Computed values

Compound; Space group; Case; Method; Result
trigonal PbSiP2; #156; ε_biax = -1.5% in the (0001) plane; LAK; calculated E_g^dir 1.390 eV
rhombohedral SrZnAsH; #166; -; HSE06; calculated E_g^dir 2.349 eV
HfSeS4; P2/m; -; DD-RSH-CAM; calculated E_g^dir 1.729 eV
orthorhombic InAl4P4N; #44; -; B1WC; calculated E_g^dir 1.872 eV
CH3N3O2Se; P-1; +1.6% biaxial strain in the (010) plane, other dimensions held; HISS; calculated E_g^dir 5.875 eV
monoclinic C8H4N2S2; #14; under 4 GPa pressure; HSE06+D3(BJ); "calculated E_g^dir 3.526 eV; directionally averaged hole effective mass (harmonic mean) 1.634 m₀"
GaBN2; P3m1; -; evGW0@r2SCAN; calculated E_g^dir 5.177 eV
BeHg4Te5; I-4; +0.8% biaxial strain in the (001) plane; HSE06; calculated E_g^dir 0.595 eV